First-principles data

[r2SCAN] NbCo₂Cu in No. 225, -1.5% biaxial strain in the (001) plane (remark: without LO-TO splitting): maximum zone-center phonon frequency (no LO-TO splitting) = 256 cm⁻¹